DFT results

amorphous Al2SiO5, reaction Al-O + HF → Al-F + H-O of one molecule with one Al-O bond, at one 1.75 Å bond picked as typical, with the attacked Al bonded to 4 O, and the leaving O to 3 Al at angles of 93° and 146° to the bond, at the transition state by r²SCAN+rVV10 (remark: a learned potential made the glass; other bonds change too; a higher saddle may lie on the way) → d(Al–O) between the attacked and leaving atoms 1.98 angstrom, d(Al–F) between the attacked atom and the F from the molecule 1.92 angstrom, F(molecule)–H(transferred) distance 1.09 angstrom, O(leaving)–H(transferred) distance 1.26 angstrom
Al2O3 (amorphous), reaction Al-O + H2O → Al-OH + H-O of one molecule with one Al-O bond, product of attack at the Al of one AlO5 unit, on a typical 1.78 Å bond whose leaving O was shared by 3 Al at 129° and 136° to it by r²SCAN+rVV10 (remark: a learned potential made the glass; other bonds change too; the attacked bond doesn't fully break) → d(Al–O) between the attacked and leaving atoms 1.92 angstrom, d(Al–O) between the attacked atom and the O from the molecule 1.82 angstrom, O(molecule)–H(transferred) distance 3.24 angstrom, O(leaving)–H(transferred) distance 1.04 angstrom